hydroxyl-covered (0001) face of alpha-Al2O3 bearing 15.3 bridged OH groups per square nanometre, Cl atom (in Cl2HHfO; bonded to Hf; accepting an H bond from O; Cl-Hf 2.46 Å) of the adsorbed product of the step O-HfCl3* + H2O → O-HfCl2(OH)* + HCl (earlier: HfCl4 binds at O-H and loses Cl as HCl), coverage 0.73 per nm² by r2SCAN+rVV10 (remark: the product may have lower forms) -> hydrogen-bond length from H to its acceptor (accepted from O) 2.40 Å, height above the adsorbate-free surface's top heavy atom 2.8 Å